VWIr2 in #65 by rMS-RPBEl → volume 14.2 Å³ per atom
HfZrCSb in P63mc by AM05 → volume 17.2 Å³ per atom